With GGA-PBEsol, we obtain for triclinic magnesium pyrovanadate a ΔHf of -2.6 eV per atom. In the lab, it shows a formation enthalpy of -2835.9 kJ/mol (triclinic, 298 K).
Calculations on Y2CoNi3Si4 (P-4m2) with GGA-PBEsol yield a ΔHf of -0.9 eV per atom.